First-principles data

| Formula | System | Functional | Remark | E_f of the added N vs. N₂ at 0 K (uncorrected) [eV] |
|---|---|---|---|---|
| a shorted capacitor of wurtzite Al0.67Sc0.33N (0001) between Ti-ended TiN(111) electrodes | 8 cation planes thick, ordered alloy with zigzag chains of the rarer cation, rock-salt TiN strained to fit the film, abrupt single-domain model, polarized from bottom to top, with one added N atom in the layer of cation plane 4 from the bottom, one per 55 Å², neutral cell | PBEsol with a finer k-mesh on r2SCAN+rVV10 geometries | not checked against measurements; the electrode is strained by up to 5.6% | 2.30 |